First-principles data

SCAN predicts that WTiSi4 (Cmme) has an average DOS within approximately ±0.4 eV of the Fermi level of 0.309 states/eV per atom. LDA gives Sn3Si3C2Ge4 (Pmm2) (+2% biaxial strain in the (100) plane) an average DOS within approximately ±0.4 eV of the Fermi level of 0.172 states/eV per atom. PBE predicts that Te2MoO9 (P4/mmm) has an average DOS within approximately ±0.4 eV of the Fermi level of 0.192 states/eV per atom. PBE gives Fe3Pd4Ni2Si3 (P-3m1) (on the lattice of Fe3Co4Ni2Si3) (remark: doubtful: the average over energy may be far from the value at the Fermi level itself, and can even change the other way) an average DOS within approximately ±0.4 eV of the Fermi level of 0.697 states/eV per atom. r2SCAN gives ZrNb3Mo2N6 (P3m1) an average DOS within approximately ±0.4 eV of the Fermi level of 0.358 states/eV per atom. PBE predicts that AlMn (P4/mmm) (remark: not the ground state) has an average DOS within approximately ±0.4 eV of the Fermi level of 1.348 states/eV per atom and a max. atomic spin moment ms of 1.659 μB. When AlMn (τ, P4/mmm) is measured, the ordered moment is 1.94 μB (for Mn). r2SCAN gives TiPO4 (Cmcm) (remark: doubtful) an average DOS within approximately ±0.4 eV of the Fermi level of 0.214 states/eV per atom. LDA predicts that Ti5Ge3 (P63/mcm) has an average DOS within approximately ±0.4 eV of the Fermi level of 0.731 states/eV per atom. SCAN predicts that Pd2As (Cmc21) (+1.5% biaxial strain in the (001) plane) has an average DOS within approximately ±0.4 eV of the Fermi level of 0.362 states/eV per atom. PBE+D3(BJ) gives W2Re2S3Se5 (P3m1) an average DOS within approximately ±0.4 eV of the Fermi level of 0.431 states/eV per atom. r²SCAN+rVV10 gives ordered PbSi0.5Ge1.5 (P3m1) an average DOS within approximately ±0.4 eV of the Fermi level of 0.152 states/eV per atom. PBE predicts that HfWO4 (Pc) (at 4 GPa) has an average DOS within approximately ±0.4 eV of the Fermi level of 0.323 states/eV per atom. PBE gives Cd3MnO4 (Pm-3m) (-4.5% uniaxial strain along [001], other dimensions held) an average DOS within approximately ±0.4 eV of the Fermi level of 0.058 states/eV per atom and a max. atomic spin moment ms of 4.514 μB. PBE+D4 predicts that AlB5Sb6 (P-6m2) (remark: doubtful) has an average DOS within approximately ±0.4 eV of the Fermi level of 0.271 states/eV per atom. PBEsol predicts that ordered Zr0.5Ti0.5Si2 (C2/m) (-0.8% biaxial strain in the (100) plane) has an average DOS within approximately ±0.4 eV of the Fermi level of 0.264 states/eV per atom, an energy relative to the unstrained structure of 2.055 meV/atom and an average in-plane stress (σxx + σyy)/2 (tensile > 0) of -2.675 GPa. PBE+D3 predicts that Sn4SSe5Te2 (P3m1) has an average DOS within approximately ±0.4 eV of the Fermi level of 0.270 states/eV per atom. PBEsol predicts that Fe4S3F5 (Cmcm) (remark: not the ground state) has an average DOS within approximately ±0.4 eV of the Fermi level of 0.744 states/eV per atom, a spin polarisation in the vicinity of the Fermi level of -71.96 % and a max. atomic spin moment ms of 3.509 μB. PBE predicts that MnFe5Se6 (P-3m1) has an average DOS within approximately ±0.4 eV of the Fermi level of 1.025 states/eV per atom, a spin polarisation in the vicinity of the Fermi level of -1.54 % and a max. atomic spin moment ms of 2.752 μB. r2SCAN gives Hf2ZrNbSe8 (P-4m2) (remark: doubtful) an average DOS within approximately ±0.4 eV of the Fermi level of 0.331 states/eV per atom. PW91 gives ordered Sn0.5Ge0.5Se2 (P21/c) (+1.6% uniaxial strain along [010]) (remark: doubtful) an average DOS within approximately ±0.4 eV of the Fermi level of 0.209 states/eV per atom. r2SCAN predicts that AuCu3Sn4 (Pmma) (+2% biaxial strain in the (001) plane, other dimensions held) has an average DOS within approximately ±0.4 eV of the Fermi level of 0.337 states/eV per atom, an energy relative to the unstrained structure of 8.668 meV/atom and an average in-plane stress (σxx + σyy)/2 (tensile > 0) of 3.570 GPa. PBEsol predicts that Ta3SnS6 (P63/mcm) (-1% biaxial strain in the (11-20) plane) has an average DOS within approximately ±0.4 eV of the Fermi level of 0.257 states/eV per atom, an energy relative to the unstrained structure of 2.200 meV/atom and an average in-plane stress (σxx + σyy)/2 (tensile > 0) of -1.617 GPa. r2SCAN gives Cu6SeO5 (P3m1) (at 1.5 GPa) an average DOS within approximately ±0.4 eV of the Fermi level of 0.600 states/eV per atom. PBE predicts that Ge5C (P-62m) has an average DOS within approximately ±0.4 eV of the Fermi level of 0.076 states/eV per atom.